First-principles data

Compound	Symmetry	System	Method	Average volume per atom [Å^3/atom]
AlGaS2Te	No. 78	-	hybrid DFT (HSE06)	26
RuCo2Ni	Cm	+4.5% biaxial strain in the (010) plane	PET-OMat-S (machine-learned potential)	12